Simulation summary

With r2SCAN meta-GGA, we obtain for simple cubic elemental bismuth (space group Pm-3m, #221) (remark: doubtful) a mean Fermi velocity of 17.61 10⁵ m/s.
With DFT (PBE), we obtain for B2 AlIr (space group Pm-3m, #221) a mean Fermi velocity of 4.455 10⁵ m/s.